Computed values

the reaction Ru(MeCp)2* → Ru(cyclo[C(CH2)CHCHCHCH])(MeCp)* + H* on Ru(0001) precovered with 7.5 CO per nm², 1.59 nm² cell by harmonic transition-state theory on r2SCAN+rVV10//rev-vdW-DF2 (remark: the same calculation in rev-vdW-DF2 missed its lab check on clean surfaces' barriers; may be too fast, as any rise to the separated fragments isn't counted) → decadic logarithm of the forward rate coefficient in s⁻¹ at 200 °C 10.0, decadic logarithm of the forward rate coefficient in s⁻¹ at 300 °C 10.5, decadic logarithm of the forward rate coefficient in s⁻¹ at 400 °C 10.8
NH* dissociation into H* and N* on Mo(321) with 14.4 preadsorbed NH per nm², surface cell area 1.11 nm² by harmonic transition-state theory on RPBE//rev-vdW-DF2 (remark: the layer rearranges into a higher form than its reference, and a lower one may exist; the search may have missed a lower arrangement of the layer) → decadic logarithm of the forward rate coefficient in s⁻¹ at 200 °C 4.7, decadic logarithm of the forward rate coefficient in s⁻¹ at 300 °C 6.2, decadic logarithm of the forward rate coefficient in s⁻¹ at 400 °C 7.2, log10 of the reverse rate constant in s⁻¹ at 300 °C, per site at unit coverages 0.9
the reaction Rh(cyclo[C(CHCH3)CHCHCHCH])* → Rh* + cyclo[C(CHCH3)CHCHCHCH]* on Rh(100) by harmonic transition-state theory on optB88-vdW//rev-vdW-DF2 (remark: the same calculation in rev-vdW-DF2 missed its lab check on barriers; an adsorbate's ring lies on the surface, and has nearly left its metal; DFT didn't follow the whole path) → decadic logarithm of the forward rate coefficient in s⁻¹ at 200 °C 6.6, decadic logarithm of the forward rate coefficient in s⁻¹ at 300 °C 7.6, decadic logarithm of the forward rate coefficient in s⁻¹ at 400 °C 8.4
Ir(Me-amd)(CO)2* → Ir(CH3NC(CH3)NCH2)(CO)2* + H* on Ir(111) with 5.0 C2H5 nm⁻² preadsorbed, 1.61 nm² cell, Me-amd: N,N'-dimethylacetamidinate by harmonic transition-state theory on RPBE//rev-vdW-DF2 (remark: may be too fast, as any rise to the separated fragments isn't counted; the reactant is unbound in this method, so this means little) → decadic logarithm of the forward rate coefficient in s⁻¹ at 200 °C 4.0, decadic logarithm of the forward rate coefficient in s⁻¹ at 300 °C 5.7, decadic logarithm of the forward rate coefficient in s⁻¹ at 400 °C 6.9